{"compound": "aqueous conversion of [Mn(C2O4)(H2O)4] (octahedral, sextet, ligand bound by 2 carboxyl O) to [Mn(C2O4)(H2O)3] (trigonal bipyramidal, sextet, ligand bound by 2 carboxyl O)", "system": "balanced by liquid water; ligand, in any protonation state: oxalate", "method": "PBE0-D3(BJ)/SMD//B3LYP-D4 with no outer waters", "remark": "not checked against measurements", "standard-state Gibbs free energy change (25 °C) [kJ mol⁻¹]": 8.5}